| formula | symmetry | theory | remark | ΔH_mix relative to Hf2SnSiO8 (I-4m2) and Ti2SnSiO8 (I-4m2) [meV atom⁻¹] |
|---|---|---|---|---|
| HfTiSnSiO8 | #119 | r2SCAN meta-GGA | doubtful: the cell and its end members may not have kept one structure | -19.86 |